Simulation summary

Ni replacing C in 4H-SiC (4H structure, nickel shifted off the quasicubic carbon site to an interstitial-like position next to the vacancy, 1×10²⁰ defects per cm³ in the +2 charge state, ignoring scattering by free carriers) was studied in PBEsol (partly with r²SCAN force constants) + T-matrix and Boltzmann transport (remark: the same calculation in r2SCAN missed its lab check on dopants that give free carriers; the defect's scattering is probably a little low; from a small supercell, whose images affect the defect strongly), where its lattice thermal conductivity at 300 K (perpendicular to c) equals 127 W/(m K) and its lattice thermal conductivity at 300 K (along c) equals 123 W/(m K).
Within r²SCAN + T-matrix and Boltzmann transport, C replacing Be in wurtzite BeO (defects of charge +2 at 1 × 10²⁰ cm⁻³, no scattering by free electrons or holes) (remark: this method missed its lab check on dopants that give free carriers; the defect's scattering is probably a little low) is found to have a lattice thermal conductivity at 300 K (perpendicular to c) of 178 W/(m K) and a lattice thermal conductivity at 300 K (along c) of 173 W/(m K).
C replacing As in B3 AlAs (defects of charge -1 at 1 × 10²⁰ cm⁻³, no scattering by free electrons or holes) was studied in r²SCAN + T-matrix and Boltzmann transport (remark: this method missed its lab check on dopants that give free carriers), where its lattice thermal conductivity at 300 K (with only the defect's mass change) equals 58.5 W/(m K).
W replacing In in bixbyite In2O3 in Ia-3 (indium site of C2 point symmetry, charge q = +3, scattering from mobile carriers omitted, [defect] = 1 × 10²⁶ m⁻³) was studied in PBEsol (partly with r²SCAN force constants) + T-matrix and Boltzmann transport (remark: the same calculation in r2SCAN missed its lab check on dopants that give free carriers; the defect's scattering is probably a little low), where its lattice thermal conductivity at 300 K (free paths limited by boundaries to 20 nm) equals 3.00 W/(m K), its lattice thermal conductivity at 300 K (free paths limited by boundaries to 100 nm) equals 4.72 W/(m K) and its lattice thermal conductivity at 300 K (free paths limited by boundaries to 1000 nm) equals 7.86 W/(m K).
An interstitial H atom in rock-salt MgO (defects of charge +1 at 1 × 10²⁰ cm⁻³, no scattering by free electrons or holes) was studied in HSE06 (partly with r²SCAN force constants) + T-matrix and Boltzmann transport (remark: the same calculation in r2SCAN missed its lab check on dopants that give free carriers; the defect's scattering is probably a little low), where its lattice thermal conductivity at 300 K (with only the defect's force-constant change, as if it had no mass) equals 43.9 W/(m K).
Na replacing Ga in ZnInGaO4 in R3m (ordered approximant, 1e20 defects/cc, each with charge -2, excl. free-carrier scattering, directional avg.) was studied in HSE06 (partly with r²SCAN force constants) + T-matrix and Boltzmann transport (remark: the same calculation in r2SCAN missed its lab check on dopants that give free carriers; the real, disordered material conducts heat much less well), where its lattice thermal conductivity at 300 K (with only the defect's mass change) equals 24.8 W/(m K).
A substitutional I atom in diamond cubic Si in Fd-3m (defects of charge +1 at 1 × 10²⁰ cm⁻³, no scattering by free electrons or holes) was studied in HSE06 (partly with r²SCAN force constants) + T-matrix and Boltzmann transport (remark: the same calculation in r2SCAN missed its lab check on dopants that give free carriers; rough, as its electronic state depends on the k-points), where its lattice thermal conductivity at 300 K (free paths limited by boundaries to 20 nm) equals 12.7 W/(m K), its lattice thermal conductivity at 300 K (free paths limited by boundaries to 100 nm) equals 22.3 W/(m K) and its lattice thermal conductivity at 300 K (free paths limited by boundaries to 1000 nm) equals 30.8 W/(m K).
H replacing As in cubic GaAs (net charge -2, off-centre H in the optimised geometry, akin to an interstitial with an adjacent vacancy, scattering by mobile carriers omitted) was studied in PBEsol (partly with r²SCAN force constants) + T-matrix and Boltzmann transport (remark: the same calculation in r2SCAN missed its lab check on dopants that give free carriers; the defect's scattering is probably a little low; may not be converged in the phonon mesh; rough, as it's largely extrapolated to long waves; from a small supercell, whose images affect the defect strongly; rough, as an atom is too loosely held to be harmonic; rough, as it relaxed to another structure than r2SCAN's; that move may be an artifact of one k-point; rough, as its distortion may be an artifact of one k-point), where its lattice thermal conductivity at 300 K (1e21 defects/cm³) equals 2.44 W/(m K).